Simulation summary

crystal & space group & system & theory & remark & result \\
\hline
wurtzite AlN & P63mc & Tc on Al's site, charge -2, spin 2, about Cs symmetry, nucleus: Al with 4 N at 1.87 to 1.90 Å, 5.09 Å from the atom with the most spin, mean of 2 alike & r2SCAN on HSE06 geometries & the isotropic part lacks core polarization & ²⁷Al isotropic hyperfine coupling constant 4.53 MHz; b(²⁷Al) = (A$_∥$ − A$_{iso}$)/2 0.36 MHz \\
cubic ZnS (F-43m) with Br on 3.12% of the S sites (8.0×10²⁰ cm⁻³) & - & periodic array of neutral dopants, at the undoped r2SCAN lattice, no spin-orbit coupling & LAK on r2SCAN geometries & not checked against measurements & energy shift of the top of the valence band on doping, with the cores of the host atoms lined up -0.051 eV; unfolded weight at the valence band edge E$_v$ 97 %; Br-projected weight of the valence-band edge 0.9 %; CBM shift upon doping, with host-core alignment -0.056 eV; retained spectral weight at the conduction band minimum (CBM) 99 %; Br-projected weight of the conduction-band edge 1.2 % \\
P vacancy near the interface of HfO$_2$ on InP(001) with In surface termination & - & 2.0 Å into the InP from interface 2, the lower cation-terminated (001) face of InP against HfO2, at a site bonded to 4 In & hybrid DFT (HSE06) & one site in one model; a metastable level; this method missed its lab check & Fermi level position above the InP VBM where the stable charge state changes between +3 and +2 0.63 eV; CTL (+3/+2) depth below the InP CBM 0.69 eV; ε(+3/+2) − E$_{VBM}$, a-HfO$_2$ 2.16 eV; E$_C$ − E$_t$ (+3/+2, a-HfO$_2$) 3.39 eV; Fermi level position above the InP VBM where the stable charge state changes between +2 and +1 0.26 eV; CTL (+2/+1) depth below the InP CBM 1.06 eV \\
α-Al$_2$O$_3$ & R-3c & oxygen self-interstitial complexed with an yttrium-for-aluminum substitution (O$_{i}$–Y$_{Al}$), charge +1, C1 symmetry, local vibrational mode: the only one, mainly a stretch of O-O & HSE06 at r2SCAN's lattice & its lab check passed, but had no case like this & harmonic vibrational frequency 1274 cm^-1 \\
V_O near the Al$_2$SiO$_5$/GaN(0001) interface & - & 3.0 Å into the amorphous Al2SiO5 from interface 1, the Ga face, (0001), of GaN against Al2SiO5, at a site bonded to 1 Al + 1 Si, Fermi level at the VBM of GaN, against O2 molecules & hybrid DFT (HSE06) & one site in one model; includes a wider rearrangement of the stack; not converged with the cell's size; a lower structure may be missing; not checked against measurements & formation energy (q = +2) 1.05 eV \\
t-phase HfO$_2$ (space group P42/nmc) with 6.25 cation% Y and 3.12 cation% W & - & relaxed lattice parameters and positions (zero stress), one Hf$_{29}$Y$_2$WO$_{64}$ SQS, no configurational averaging & DFT (LDA) & not checked against measurements; the tetragonal cell has distorted in this method & min(a$_{pc}$, b$_{pc}$, c$_{pc}$) 5.044 Å; second-longest pseudocubic lattice parameter 5.063 Å; long-axis lattice parameter of the pseudocubic cell 5.068 Å \\
the reaction Si2Cl6* → SiCl2SiCl3* + Cl* on Si-terminated PtSi(011) (axes b < a < c) precovered with 3.8 CH2CHCH2 per nm² & - & 1.58 nm² cell & harmonic transition-state theory on RPBE//rev-vdW-DF2 & the barrier may be too high, as the path starts above the reactants' lowest state; the barrier may be too low, as DFT didn't follow the whole path; may be too fast, as any rise to the separated fragments isn't counted; the reactant is unbound in this method, so this means little & log10 of the forward rate coefficient in s⁻¹ at 200 °C 1.1; log10 of the forward rate coefficient in s⁻¹ at 300 °C 3.2; log10 of the forward rate coefficient in s⁻¹ at 400 °C 4.7 \\
HfSiO4 & I41/amd & F on O's site, net spin 1 μB at charge 0 and 0 μB at charge -1 & DFT (r2SCAN) & one charge is never the lowest (negative U); such values missed their lab check & reorganization energy in charge state 0, from the optimized geometry of charge state -1 1.78 eV; dimensionless Huang–Rhys coupling constant S for the defect relaxing in charge state 0 from its charge -1 geometry 39; ħω_eff, charge state q = 0, along the 0/-1 configuration coordinate 41 meV; reorganization energy in charge state -1, from the optimized geometry of charge state 0 1.78 eV; dimensionless Huang–Rhys coupling constant S for the defect relaxing in charge state -1 from its charge 0 geometry 31; ħω_eff, charge state q = -1, along the 0/-1 configuration coordinate 54 meV \\